Calculated properties

gaseous GeCl3(Me-amd), name: trichloro(N,N'-dimethylacetamidinato)germane | G0W0@ωB97X-D3(BJ)//ωB97X-D3(BJ) (remark: not checked against measurements) | BE of occupied level 20 (levels counted from the highest, degeneracies grouped) 22.0 eV | BE of occupied level 21 (levels counted from the highest, degeneracies grouped) 24.0 eV | BE of occupied level 22 (levels counted from the highest, degeneracies grouped) 24.3 eV | BE of occupied level 23 (levels counted from the highest, degeneracies grouped) 24.4 eV | BE of occupied level 24 (levels counted from the highest, degeneracies grouped) 24.4 eV | BE of occupied level 25 (levels counted from the highest, degeneracies grouped) 25.3 eV
gaseous Sb(NMe2)3, name: tris(dimethylamido)antimony | G0W0@ωB97X-D3(BJ)//ωB97X-D3(BJ) (remark: not checked against measurements) | BE of occupied level 20 (levels counted from the highest, degeneracies grouped) 27.2 eV
gaseous α-terpinene, name: 1-isopropyl-4-methyl-1,3-cyclohexadiene | G0W0@ωB97X-D3(BJ)//ωB97X-D3(BJ) (remark: not checked against measurements) | BE of occupied level 20 (levels counted from the highest, degeneracies grouped) 20.1 eV | BE of occupied level 21 (levels counted from the highest, degeneracies grouped) 22.0 eV | BE of occupied level 22 (levels counted from the highest, degeneracies grouped) 23.6 eV | BE of occupied level 23 (levels counted from the highest, degeneracies grouped) 25.2 eV | BE of occupied level 24 (levels counted from the highest, degeneracies grouped) 26.2 eV
gaseous TeMe(NiPr2), name: (diisopropylamido)(methyl)tellurium | G0W0@ωB97X-D3(BJ)//ωB97X-D3(BJ) (remark: not checked against measurements) | BE of occupied level 20 (levels counted from the highest, degeneracies grouped) 23.2 eV | BE of occupied level 21 (levels counted from the highest, degeneracies grouped) 24.9 eV | BE of occupied level 22 (levels counted from the highest, degeneracies grouped) 27.5 eV
gaseous GeCl3(acac), name: (acetylacetonato)trichlorogermane | G0W0@ωB97X-D3(BJ)//ωB97X-D3(BJ) (remark: not checked against measurements) | BE of occupied level 20 (levels counted from the highest, degeneracies grouped) 20.2 eV | BE of occupied level 21 (levels counted from the highest, degeneracies grouped) 20.4 eV | BE of occupied level 22 (levels counted from the highest, degeneracies grouped) 23.7 eV | BE of occupied level 23 (levels counted from the highest, degeneracies grouped) 24.2 eV | BE of occupied level 24 (levels counted from the highest, degeneracies grouped) 24.7 eV | BE of occupied level 25 (levels counted from the highest, degeneracies grouped) 24.8 eV
gaseous Sn(NEtMe)4, name: tetrakis(ethylmethylamido)tin | G0W0@ωB97X-D3(BJ)//ωB97X-D3(BJ) (remark: not checked against measurements) | BE of occupied level 20 (levels counted from the highest, degeneracies grouped) 19.1 eV | BE of occupied level 21 (levels counted from the highest, degeneracies grouped) 19.7 eV | BE of occupied level 22 (levels counted from the highest, degeneracies grouped) 21.3 eV | BE of occupied level 23 (levels counted from the highest, degeneracies grouped) 23.7 eV | BE of occupied level 24 (levels counted from the highest, degeneracies grouped) 27.1 eV